Calculated properties

cubic sodium lutetium palladium oxide NaLuPd6O8 (space group Pm-3, cubic); r²SCAN; intraband plasma frequency 1.07 eV; v_F,rms 1.82 ×10⁵ m/s; product of electrical resistivity ρ and carrier mean free path λ 87.5 ×10⁻¹⁶ Ω m²
monoclinic Rh4Ge3Sb (space group Pm, monoclinic); r²SCAN; intraband plasma frequency 3.59 eV; v_F,rms 5.00 ×10⁵ m/s; product of electrical resistivity ρ and carrier mean free path λ 21.2 ×10⁻¹⁶ Ω m²; smallest intraband plasma frequency 1.81 eV; largest principal plasma frequency 5.27 eV; ρ_0λ along the best axis 10.9 ×10⁻¹⁶ Ω m²
monoclinic Ag5Sn intermetallic (space group C2, monoclinic); r²SCAN; intraband plasma frequency 6.25 eV; v_F,rms 9.87 ×10⁵ m/s; product of electrical resistivity ρ and carrier mean free path λ 13.1 ×10⁻¹⁶ Ω m²; smallest intraband plasma frequency 6.20 eV; largest principal plasma frequency 6.31 eV; ρ_0λ along the best axis 12.8 ×10⁻¹⁶ Ω m²
tetragonal Sr2ScRh4Sn3 intermetallic (space group P-4m2, tetragonal); r²SCAN; intraband plasma frequency 3.08 eV; v_F,rms 4.19 ×10⁵ m/s; product of electrical resistivity ρ and carrier mean free path λ 22.3 ×10⁻¹⁶ Ω m²; smallest intraband plasma frequency 2.45 eV; largest principal plasma frequency 3.35 eV; ρ_0λ along the best axis 18.7 ×10⁻¹⁶ Ω m²
orthorhombic Hf3Ti intermetallic (space group Pmm2, orthorhombic); r²SCAN; intraband plasma frequency 3.86 eV; v_F,rms 4.23 ×10⁵ m/s; product of electrical resistivity ρ and carrier mean free path λ 14.4 ×10⁻¹⁶ Ω m²; smallest intraband plasma frequency 3.82 eV; largest principal plasma frequency 3.91 eV; ρ_0λ along the best axis 13.4 ×10⁻¹⁶ Ω m²
triclinic cerium iron silicide CeFeSi2 (space group P-1, triclinic); r²SCAN; intraband plasma frequency 0.94 eV; v_F,rms 1.01 ×10⁵ m/s; product of electrical resistivity ρ and carrier mean free path λ 61.3 ×10⁻¹⁶ Ω m²; smallest intraband plasma frequency 0.84 eV; largest principal plasma frequency 1.03 eV; ρ_0λ along the best axis 51.9 ×10⁻¹⁶ Ω m²
tetragonal vanadium tungsten nitride VWN (space group P4/nmm, tetragonal); r²SCAN; intraband plasma frequency 3.49 eV; v_F,rms 3.61 ×10⁵ m/s; product of electrical resistivity ρ and carrier mean free path λ 16.0 ×10⁻¹⁶ Ω m²; smallest intraband plasma frequency 2.38 eV; largest principal plasma frequency 3.92 eV; ρ_0λ along the best axis 13.4 ×10⁻¹⁶ Ω m²
LaZnGe (space group P63/mmc); r²SCAN; intraband plasma frequency 1.97 eV; v_F,rms 3.23 ×10⁵ m/s; product of electrical resistivity ρ and carrier mean free path λ 44.6 ×10⁻¹⁶ Ω m²; smallest intraband plasma frequency 1.51 eV; largest principal plasma frequency 2.16 eV; ρ_0λ along the best axis 35.7 ×10⁻¹⁶ Ω m²
tetragonal TiPdPtZn intermetallic (space group I-4m2, tetragonal); r²SCAN; intraband plasma frequency 1.53 eV; v_F,rms 2.93 ×10⁵ m/s; product of electrical resistivity ρ and carrier mean free path λ 74.4 ×10⁻¹⁶ Ω m²; smallest intraband plasma frequency 1.25 eV; largest principal plasma frequency 1.65 eV; ρ_0λ along the best axis 69.1 ×10⁻¹⁶ Ω m²
triclinic ruthenium vanadium sulfide RuV3S6 (space group P-1, triclinic); r²SCAN; intraband plasma frequency 0.74 eV; v_F,rms 1.15 ×10⁵ m/s; product of electrical resistivity ρ and carrier mean free path λ 113 ×10⁻¹⁶ Ω m²; smallest intraband plasma frequency 0.55 eV; largest principal plasma frequency 0.88 eV; ρ_0λ along the best axis 87.2 ×10⁻¹⁶ Ω m²
Y3Mg3PtAl2 (space group P-62m); r²SCAN; intraband plasma frequency 3.23 eV; v_F,rms 3.87 ×10⁵ m/s; product of electrical resistivity ρ and carrier mean free path λ 20.1 ×10⁻¹⁶ Ω m²; smallest intraband plasma frequency 2.55 eV; largest principal plasma frequency 4.28 eV; ρ_0λ along the best axis 12.1 ×10⁻¹⁶ Ω m²
tetragonal yttrium silver telluride Y5AgTe4 (space group I4/m, tetragonal); r2SCAN+rVV10; intraband plasma frequency 2.03 eV; v_F,rms 3.76 ×10⁵ m/s; product of electrical resistivity ρ and carrier mean free path λ 46.9 ×10⁻¹⁶ Ω m²; smallest intraband plasma frequency 1.52 eV; largest principal plasma frequency 2.24 eV; ρ_0λ along the best axis 39.8 ×10⁻¹⁶ Ω m²
Ac5Am (space group Cmmm); r²SCAN; intraband plasma frequency 2.92 eV; v_F,rms 3.53 ×10⁵ m/s; product of electrical resistivity ρ and carrier mean free path λ 21.5 ×10⁻¹⁶ Ω m²; smallest intraband plasma frequency 2.40 eV; largest principal plasma frequency 3.16 eV; ρ_0λ along the best axis 18.6 ×10⁻¹⁶ Ω m²
Sc2CuAu3 (space group P4mm); r²SCAN; intraband plasma frequency 4.27 eV; v_F,rms 6.26 ×10⁵ m/s; product of electrical resistivity ρ and carrier mean free path λ 17.7 ×10⁻¹⁶ Ω m²; smallest intraband plasma frequency 3.33 eV; largest principal plasma frequency 4.67 eV; ρ_0λ along the best axis 15.1 ×10⁻¹⁶ Ω m²
orthorhombic lanthanum silver silicide LaAgSi (space group Immm, orthorhombic); r²SCAN; intraband plasma frequency 1.70 eV; v_F,rms 3.58 ×10⁵ m/s; product of electrical resistivity ρ and carrier mean free path λ 71.3 ×10⁻¹⁶ Ω m²; smallest intraband plasma frequency 1.46 eV; largest principal plasma frequency 1.93 eV; ρ_0λ along the best axis 69.1 ×10⁻¹⁶ Ω m²
Sr3Y4S8 (space group C2/m); r2SCAN+rVV10; intraband plasma frequency 3.38 eV; v_F,rms 6.82 ×10⁵ m/s; product of electrical resistivity ρ and carrier mean free path λ 29.6 ×10⁻¹⁶ Ω m²; smallest intraband plasma frequency 3.08 eV; largest principal plasma frequency 3.61 eV; ρ_0λ along the best axis 26.2 ×10⁻¹⁶ Ω m²